{"formula": "Al2Lu", "sg": "Fd-3m", "case": "Lu-site vacancy adjacent to an interstitial N atom", "xc": "DFT-PBEsol", "remark": "not checked against measurements", "defect formation energy relative to the lowest-energy N site at the Al-rich limit where a native defect becomes spontaneous [eV]": 1.14, "defect formation energy relative to the lowest-energy N site at the Lu-rich limit where a native defect becomes spontaneous [eV]": 3.18, "formation energy above that of the most favorable N site, for chemical potentials at the middle of their allowed range [eV]": 2.16}
{"formula": "Al5Mo", "sg": "R-3c", "case": "Al-site vacancy adjacent to an interstitial N atom, vacancy at the Al 18e Wyckoff position", "xc": "DFT-PBEsol", "remark": "not checked against measurements; probably only metastable against splitting into two defects", "defect formation energy relative to the lowest-energy N site at the Al-rich limit where a native defect becomes spontaneous [eV]": 1.50, "defect formation energy relative to the lowest-energy N site at the Mo-rich limit where a native defect becomes spontaneous [eV]": 0.98, "formation energy above that of the most favorable N site, for chemical potentials at the middle of their allowed range [eV]": 1.24}